Within HSE06 fit to orders, Monte Carlo, BiFe2SbO6 in Cmc21 (transition: Néel) is found to have a Néel temperature by the fit to orders in HSE06 of 274 K.
Within r²SCAN+rVV10, MgAl2Se4 in P-3m1 is found to have a net magnetic moment of 0.0 μB/atom.
Within r²SCANh, trigonal FeCaLiN2 in P3m1 is found to have a computed least direct gap of 1.89 eV, a density of 3.80 g/cm³ and an energy above competing phases of 34 meV/atom.
Within r²SCAN+U, tetragonal CrMn6O7 in P42/mmc is found to have a formation energy of -1.9 eV/atom.